DFT results

Within r²SCAN+D3(BJ), Na substituting for Ta in Ta2O5 [Cmmm] (1 in 8) is found to have a substitution energy of 12.54 eV.

Substitutional Pd on the Si site (Pd_{Si}) in Heusler MnCo₂Si (1 in 8) was studied in MS-PBEl (remark: doubtful: it includes the strain energy of another functional's geometry), where its substitution energy equals 2.84 eV.